We ran rev-vdW-DF2 on Pt2Mo-type Ni<sub>2</sub>V (Immm, #71) and found that its electronic density of states near the Fermi level (within about 0.2 eV) is 0.868 states/eV per atom and its mean carrier speed at the Fermi energy is 3.486 10⁵ m/s.

When cubic Fe<sub>15</sub>Zn (Pm-3m, #221) is calculated with DFT (r2SCAN), the unit cell dimension a is 5.736 Å.

When a sheet of graphite (C) (P6<sub>3</sub>/mmc, #194) (3 layers) is calculated with DFT (LDA), the energy of cleavage is 0.14 J m⁻².

We ran DFT-PBE on Al<sub>Mg</sub> (site 1 of 3) in monoclinic ZnSnMg<sub>6</sub>O<sub>8</sub> (C2/m, #12) (8.33% Al) (remark: doubtful: the moment doesn't fit the electron count, so bands are partly filled on this k-mesh) and found that its total spin magnetic moment of the cell is 0.871 μ_B and its maximum site-projected spin moment is 0.198 μ_B.

We ran DFT-PBEsol on BaGa5 (P6/mmm) and found that its E<sub>form</sub> is -0.31 eV atom⁻¹.

We ran DFT-PBE on a sheet of Ge4H (with F for the outermost H) and found that its work function is 6.99 eV.

We ran DFT-PBEsol on a (100) film of IrO2 (about 11 Å thick, with S for the outermost O) and found that its electronic density of states near the Fermi level (within about 0.2 eV) is 0.607 states/eV per atom.

We ran PBE0@PBE on orthorhombic AlGaInAs<sub>3</sub> (Imm2, #44) and found that its computed VBM–CBM gap is 1.81 eV.